Computed values

Within HSE06 on r²SCAN geometries, an In atom (bonded to 5 O; to 6 O without the defect; 2.46 Å from the defect) at an O vacancy (charge +2; the missing O was bonded to 2 In and 2 Ga; nearest metals In at 2.1 Å, Ga at 2.4 Å, Ga at 2.5 Å, In at 2.5 Å and Ga at 3.6 Å) in In-Ga-O in the amorphous phase (In:Ga at. ratio 1:2) (remark: such values missed their lab check, which had only other elements; a learned potential made the glass; the sign means little, as η is near 1) is found to have a ¹¹⁵In quadrupolar coupling constant C_Q of 255 MHz.
Within r2SCAN meta-GGA, an In atom (bonded to 5 O; 2.33 Å from the defect) at an O vacancy holding one H (charge +1; as H on metal; the missing O was bonded to 3 In; nearest metals In at 2.0 Å, In at 2.1 Å, In at 2.3 Å, Zn at 3.1 Å and In at 3.1 Å) in amorphous InGaZnO4 (remark: such values missed their lab check, which had only other elements; a learned potential made the glass) is found to have a ¹¹⁵In quadrupolar coupling constant C_Q of 311 MHz and an electric field gradient asymmetry parameter of 0.55.
Within LAK on r²SCAN geometries, an In atom (bonded to 5 O; 3.87 Å from the defect) at an O vacancy holding one H (charge -1; as H on metal; the missing O was bonded to 3 In and 1 Ga; nearest metals Ga at 1.4 Å, In at 2.0 Å, In at 2.5 Å, In at 3.6 Å and Ga at 3.9 Å) in amorphous In-Ga-Zn oxide (In:Ga:Zn = 3:1:1) (remark: such values missed their lab check, which had only other elements; a learned potential made the glass; metals trap two of the electrons, and in HSE06 such forms are almost never as stable as charge +1) is found to have a ¹¹⁵In quadrupolar coupling constant C_Q of 324 MHz.
Within LAK on r²SCAN geometries, an In atom (bonded to 5 O; 3.26 Å from the defect) at interstitial H (charge -1; as a hydroxyl; nearest metals In at 2.4 Å, In at 2.4 Å, In at 2.5 Å, In at 2.9 Å and Ga at 3.0 Å) in amorphous In-Ga-Zn-O (In:Ga:Zn = 4:1:1) (remark: such values missed their lab check, which had only other elements; a learned potential made the glass; metals trap two of the electrons, and in HSE06 such forms are almost never as stable as charge +1; includes a lasting rearrangement of the glass; the sign means little, as η is near 1) is found to have a ¹¹⁵In quadrupolar coupling constant C_Q of -224 MHz.
Within LAK on r²SCAN geometries, an In atom (neighbours O at 2.05, 2.13, 2.19 and 2.26 Å; H at 1.82 Å; nearest metal In at 3.03 Å; 1.82 Å from the defect) at an O vacancy holding one H (charge +1; as H on metal; the missing O was bonded to 3 In and 1 Ga; nearest metals In at 2.0 Å, In at 2.2 Å, In at 2.3 Å, Ga at 2.8 Å and Zn at 3.2 Å) in amorphous In-Ga-Zn-O (In:Ga:Zn = 3:1:2) (remark: such values missed their lab check, which had only other elements; a learned potential made the glass) is found to have a ¹¹⁵In quadrupolar coupling constant C_Q of -212 MHz and an electric field gradient asymmetry parameter of 0.21.
An In atom (bonded to 6 O; to 5 O without the defect; 2.69 Å from the defect) at interstitial H (charge +1; as a hydroxyl; nearest metals Zn at 2.3 Å, Zn at 2.6 Å, Zn at 2.6 Å, In at 2.7 Å and In at 2.8 Å) in amorphous In-Ga-Zn oxide (In:Ga:Zn = 1:1:2) was studied in LAK on r²SCAN geometries (remark: such values missed their lab check, which had only other elements; a learned potential made the glass), where its ¹¹⁵In quadrupolar coupling constant C_Q equals 170 MHz.
Within r²SCAN with semicore states, an In atom (bonded to 5 O at 2.05 to 2.29 Å) in amorphous In-Ga-Zn-O (In:Ga:Zn = 10:1:1) (defect-free, quenched sample 3) (remark: such values missed their lab check, which had only other elements; a learned potential made the glass; the sign means little, as η is near 1) is found to have a ¹¹⁵In quadrupolar coupling constant C_Q of 301 MHz.
Within r2SCAN meta-GGA, an In atom (bonded to 6 O at 2.07 to 2.52 Å) in amorphous In-Zn oxide (In:Zn = 2:1) (defect-free, quenched sample 2) (remark: such values missed their lab check, which had only other elements; a learned potential made the glass) is found to have a ¹¹⁵In quadrupolar coupling constant C_Q of -277 MHz and an electric field gradient asymmetry parameter of 0.79.
Within HSE06 on r²SCAN geometries, an In atom (bonded to 6 O; 2.89 Å from the defect) at interstitial H (charge +1; as a hydroxyl; nearest metals Zn at 2.5 Å, Zn at 2.7 Å, Zn at 2.8 Å, In at 2.9 Å and Ga at 3.6 Å) in amorphous In-Ga-Zn-O (In:Ga:Zn = 4:2:3) (remark: such values missed their lab check, which had only other elements; a learned potential made the glass) is found to have a ¹¹⁵In quadrupolar coupling constant C_Q of -172 MHz.
Within r2SCAN meta-GGA, an In atom (bonded to 5 O; to 6 O without the defect; 2.62 Å from the defect) at an O vacancy holding two H (charge 0; as two H on metals; the missing O was bonded to 4 In; nearest metals In at 2.3 Å, In at 2.6 Å, In at 2.6 Å, In at 2.8 Å and Zn at 3.0 Å) in In-Zn-O in the amorphous phase (In:Zn at. ratio 1:2) (remark: such values missed their lab check, which had only other elements; a learned potential made the glass) is found to have a ¹¹⁵In quadrupolar coupling constant C_Q of 355 MHz and an electric field gradient asymmetry parameter of 0.31.
An In atom (bonded to 6 O; 3.38 Å from the defect) at an O vacancy holding two H (charge +2; as one H on metal and a hydroxyl; the missing O was bonded to 4 In; nearest metals In at 2.0 Å, In at 2.1 Å, In at 2.7 Å, In at 2.8 Å and In at 3.8 Å) in amorphous In2O3 was studied in LAK on r²SCAN geometries (remark: such values missed their lab check, which had only other elements; a learned potential made the glass), where its ¹¹⁵In quadrupolar coupling constant C_Q equals -176 MHz.
An In atom (bonded to 5 O; 3.75 Å from the defect) at an O vacancy holding one H (charge +1; as H on metal; the missing O was bonded to 2 In and 1 Ga; nearest metals Ga at 1.8 Å, In at 2.6 Å, In at 2.6 Å, Ga at 2.9 Å and In at 3.6 Å) in In-Ga-O in the amorphous phase (In:Ga at. ratio 3:1) was studied in HSE06 on r²SCAN geometries (remark: such values missed their lab check, which had only other elements; a learned potential made the glass; the sign means little, as η is near 1), where its ¹¹⁵In quadrupolar coupling constant C_Q equals 346 MHz.
Within r2SCAN meta-GGA, an In atom (bonded to 5 O; to 6 O without the defect; 2.67 Å from the defect) at an O vacancy (charge +2; the missing O was bonded to 3 In and 1 Zn; nearest metals Zn at 1.7 Å, In at 2.6 Å, In at 2.7 Å, In at 2.8 Å and Zn at 3.2 Å) in In-Zn-O in the amorphous phase (In:Zn at. ratio 1:3) (remark: such values missed their lab check, which had only other elements; a learned potential made the glass; includes a lasting rearrangement of the glass) is found to have a ¹¹⁵In quadrupolar coupling constant C_Q of 173 MHz and an electric field gradient asymmetry parameter of 0.79.
Within r2SCAN meta-GGA, an In atom (bonded to 4 O at 2.05 to 2.10 Å) in amorphous In-Ga-Zn oxide (In:Ga:Zn = 5:1:6) (defect-free, quenched sample 2) (remark: such values missed their lab check, which had only other elements; a learned potential made the glass) is found to have a ¹¹⁵In quadrupolar coupling constant C_Q of 157 MHz and an electric field gradient asymmetry parameter of 0.81.
Within HSE06 on r²SCAN geometries, an In atom (bonded to 6 O; 3.68 Å from the defect) at an O vacancy (charge +2; the missing O was bonded to 2 In, 1 Ga and 1 Zn; nearest metals Zn at 2.2 Å, Ga at 2.4 Å, In at 2.4 Å, In at 2.6 Å and Zn at 3.5 Å) in amorphous In-Ga-Zn-O (In:Ga:Zn = 2:1:1) (remark: such values missed their lab check, which had only other elements; a learned potential made the glass) is found to have a ¹¹⁵In quadrupolar coupling constant C_Q of 186 MHz.
An In atom (bonded to 6 O at 2.09 to 2.32 Å) in In-Ga-O in the amorphous phase (In:Ga at. ratio 1:1) (defect-free, quenched sample 1) was studied in LAK on r²SCAN geometries (remark: such values missed their lab check, which had only other elements; a learned potential made the glass), where its ¹¹⁵In quadrupolar coupling constant C_Q equals 249 MHz.
An In atom (bonded to 6 O at 2.14 to 2.36 Å) in amorphous In-Ga-Zn oxide (In:Ga:Zn = 1:2:1) (defect-free, quenched sample 2) was studied in r²SCAN with semicore states (remark: such values missed their lab check, which had only other elements; a learned potential made the glass), where its ¹¹⁵In quadrupolar coupling constant C_Q equals 264 MHz.
Within LAK on r²SCAN geometries, an In atom (bonded to 6 O at 2.08 to 2.27 Å) in In-Ga-O in the amorphous phase (In:Ga at. ratio 2:1) (defect-free, quenched sample 1) (remark: such values missed their lab check, which had only other elements; a learned potential made the glass; the sign means little, as η is near 1) is found to have a ¹¹⁵In quadrupolar coupling constant C_Q of -185 MHz.
An In atom (with a share of the trapped electrons; neighbours O at 2.12, 2.15, 2.23 and 2.42 Å; nearest metal In at 2.95 Å; 1.82 Å from the defect) at an O vacancy holding one H (charge -1; as H on metal; the missing O was bonded to 2 In, 1 Ga and 1 Zn; nearest metals In at 1.5 Å, In at 1.8 Å, In at 2.6 Å, In at 2.8 Å and Ga at 3.4 Å) in amorphous In-Ga-Zn-O (In:Ga:Zn = 2:3:1) was studied in LAK on r²SCAN geometries (remark: such values missed their lab check, which had only other elements; a learned potential made the glass; metals trap two of the electrons, and in HSE06 such forms are almost never as stable as charge +1), where its ¹¹⁵In quadrupolar coupling constant C_Q equals 238 MHz and its electric field gradient asymmetry parameter equals 0.66.
An In atom (bonded to 6 O; 3.34 Å from the defect) at interstitial H (charge -1; as a hydroxyl; nearest metals Zn at 2.5 Å, In at 2.7 Å, In at 2.8 Å, Ga at 2.9 Å and Zn at 2.9 Å) in amorphous In-Ga-Zn oxide (In:Ga:Zn = 2:2:1) was studied in HSE06 on r²SCAN geometries (remark: such values missed their lab check, which had only other elements; a learned potential made the glass; it may ionize in a larger cell; metals trap two of the electrons, and in HSE06 such forms are almost never as stable as charge +1; includes a lasting rearrangement of the glass), where its ¹¹⁵In quadrupolar coupling constant C_Q equals 154 MHz.
Within r2SCAN meta-GGA, an In atom (bonded to 6 O at 2.14 to 2.27 Å) in amorphous In-Ga-Zn oxide (In:Ga:Zn = 2:1:2) (defect-free, quenched sample 4) (remark: such values missed their lab check, which had only other elements; a learned potential made the glass) is found to have a ¹¹⁵In quadrupolar coupling constant C_Q of 115 MHz and an electric field gradient asymmetry parameter of 0.64.
Within HSE06 on r²SCAN geometries, an In atom (bonded to 5 O at 2.10 to 2.35 Å) in In-Zn-O in the amorphous phase (In:Zn at. ratio 1:5) (defect-free, quenched sample 1) (remark: such values missed their lab check, which had only other elements; a learned potential made the glass; the sign means little, as η is near 1) is found to have a ¹¹⁵In quadrupolar coupling constant C_Q of 109 MHz.
Within LAK on r²SCAN geometries, an In atom (bonded to 5 O; 3.76 Å from the defect) at an O vacancy holding one H (charge -1; as H on metal; the missing O was bonded to 1 Ga and 2 Zn; nearest metals Zn at 1.6 Å, Zn at 1.7 Å, Zn at 2.1 Å, Zn at 2.2 Å and Zn at 3.3 Å) in amorphous In-Ga-Zn oxide (In:Ga:Zn = 1:1:4) (remark: such values missed their lab check, which had only other elements; a learned potential made the glass; it may ionize in a larger cell; metals trap two of the electrons, and in HSE06 such forms are almost never as stable as charge +1; includes a lasting rearrangement of the glass; the sign means little, as η is near 1) is found to have a ¹¹⁵In quadrupolar coupling constant C_Q of -115 MHz.
An In atom (bonded to 6 O; to 5 O without the defect; 3.11 Å from the defect) at interstitial H (charge -1; as a hydroxyl; nearest metals Zn at 2.5 Å, Ga at 2.5 Å, In at 2.7 Å, In at 2.8 Å and Ga at 3.0 Å) in amorphous In-Ga-Zn-O (In:Ga:Zn = 3:2:1) was studied in LAK on r²SCAN geometries (remark: such values missed their lab check, which had only other elements; a learned potential made the glass; metals trap two of the electrons, and in HSE06 such forms are almost never as stable as charge +1), where its ¹¹⁵In quadrupolar coupling constant C_Q equals -262 MHz.